a-InGaZnO4 (cooling rate 270 K/ps), In atom (neighbours O at 2.10, 2.10, 2.13 and 2.14 Å; H at 2.06 Å; nearest metal Zn at 3.05 Å; 2.06 Å from the defect) at interstitial H (charge 0; as H on metal; nearest metals Zn at 1.8 Å, In at 2.1 Å, In at 2.7 Å, Ga at 3.2 Å and In at 3.5 Å) by r2SCAN (remark: a learned potential made the glass; the structure isn't a minimum in HSE06; this method's Ga and In couplings were 30 to 70% too small in two measured radicals; the isotropic part lacks core polarization; this form is never the stable one in HSE06) → isotropic ¹¹⁵In hyperfine coupling -265 MHz, principal ¹¹⁵In hyperfine value (smallest in size) -230 MHz, principal ¹¹⁵In hyperfine value (middle in size) -278 MHz, principal ¹¹⁵In hyperfine value (largest in size) -286 MHz